## orthorhombic Zr2Zn3Ga3 (space group #47)
r²SCAN results
bulk modulus: 113 GPa